First-principles data

At the DFT (PBEsol) level, NbTaAgLiO6 (R3) (remark: doubtful: two programs disagree under PBEsol) shows a conduction-band effective mass of 1.42 m₀. According to DFT (r2SCAN), SnCs2Cl4Br2 (C2/m) has a conduction-band effective mass of 0.70 m₀.